trigonal GeBiTe3 in #162 by MACE-MPA-0+D3(BJ) (machine-learned potential) -> elastic constant C44 17.27 GPa, highest zone-centre vibration of the computed cell 265.8 cm⁻¹, Poisson's ratio (Hill average) 0.297
rhombohedral scandium indium selenide (Sc2InSe) in #166 by PBEsol -> volume 21.7 Å³ per atom